Simulation summary

LDA gives a bilayer of α-In2Se3-type In2S3 (fourfold side down) sliding from AbBcA BcCaB to AbBcA CaAbC stacking (stacking listed bottom to top, anions in uppercase) (remark: not checked against measurements; rough, as the gap is nearly or fully closed; a layer's own planes slip at some shifts, so it may keep its form only by symmetry) a change in the electrostatic potential jump, upper minus lower vacuum of -6.1 mV, a switchable 2D polarisation (half the magnitude of the change in vertical dipole per unit area) of 0.027 pC/m and a peak interlayer shear stress (out of AbBcA BcCaB stacking) of 426 MPa.